Calculations on PbMoO<sub>3</sub>(SeO<sub>3</sub>) (P-1, No. 2) with r²SCAN yield a calculated least direct gap with spin-orbit coupling of 2.46 eV.

Calculations on K2TlRh3F12 (R-3m) with r²SCAN yield a calculated least direct gap with spin-orbit coupling of 1.30 eV.

Calculations on Tl<sub>2</sub>GeCl<sub>4</sub>F<sub>2</sub> (C2/m, No. 12) with r2SCAN+rVV10 yield a calculated least direct gap with spin-orbit coupling of 3.64 eV.

With r2SCAN+rVV10, we obtain for Tl<sub>3</sub>AsCl<sub>6</sub> (P2<sub>1</sub>/c, No. 14) a calculated least direct gap with spin-orbit coupling of 2.16 eV.

With r2SCAN+rVV10, we obtain for ZnSnSbP (Cc, No. 9) a calculated least direct gap with spin-orbit coupling of 0.53 eV.

With r2SCAN+rVV10, we obtain for LiAgPbCl<sub>6</sub> (P-31c, No. 163) a calculated least direct gap with spin-orbit coupling of 0.57 eV.

Calculations on NaSnO(AsO<sub>4</sub>) (C2/c, No. 15) with r²SCAN yield a calculated least direct gap with spin-orbit coupling of 3.02 eV.

Calculations on Ag<sub>13</sub>(AsO<sub>4</sub>)<sub>3</sub>I<sub>4</sub> (P2<sub>1</sub>/m, No. 11) with r²SCAN yield a calculated least direct gap with spin-orbit coupling of 0.94 eV.

With r2SCAN+rVV10, we obtain for CaIn2Te4 (Cccm) a calculated least direct gap with spin-orbit coupling of 1.33 eV.

With r2SCAN+rVV10, we obtain for Ga<sub>2</sub>Sn<sub>2</sub>Se<sub>5</sub> (Pna2<sub>1</sub>, No. 33) a calculated least direct gap with spin-orbit coupling of 1.64 eV.

Calculations on Rb<sub>2</sub>AuSb (Cmcm, No. 63) with r2SCAN+rVV10 yield a calculated least direct gap with spin-orbit coupling of 1.28 eV.

Calculations on Cs<sub>3</sub>Tl<sub>3</sub>GeBr<sub>8</sub> (R-3m, No. 166) with r2SCAN+rVV10 yield a calculated least direct gap with spin-orbit coupling of 3.09 eV.